According to HSE12s, Cs2PdF3Br (space group Amm2) (-0.75% biaxial strain in the (001) plane) has a calculated direct band gap of 3.771 eV.